DFT results

Compound, System, Theory, Remark, Result
wurtzite AlN with Ca on 12.5% of the cation sites and Ge on 12.5% of the cation sites, "stress-free, one quasi-random Al36Ca6Ge6N48 cell", r2SCAN+rVV10, not checked against measurements, a 3.189 Å; c-axis lattice constant 5.091 Å
gas-phase dissociation SnCl3(OiPr) → SnCl2(OiPr) + Cl, -, PBE0-D3(BJ)//ωB97X-D3(BJ), not checked against measurements, bond cleavage energy at 0 K 3.52 eV